Compound  Case  Method  Remark  F binding energy relative to interstitial F 5.0 Å into a-InGaZnO$_4$, positive if bound, E$_F$ at the VBM of a-InGaZnO$_4$ [eV]  F binding energy relative to interstitial F 5.0 Å into a-InGaZnO$_4$, positive if bound, E$_F$ at midgap of a-InGaZnO$_4$ [eV]  E$_{bind}$ (> 0 if bound) relative to interstitial F 5.0 Å into amorphous InGaZnO$_4$, E$_F$ at CBM (a-InGaZnO$_4$) [eV]
carbon on the oxygen site with added fluorine near the interface of a-HfO$_2$ on a-InGaZnO$_4$  3.1 Å from interface 1 on the amorphous InGaZnO$_4$ side  r²SCAN  one site in one model; includes a wider rearrangement of the stack; an unsure charge correction; not checked against measurements  0.78  0.78  0.78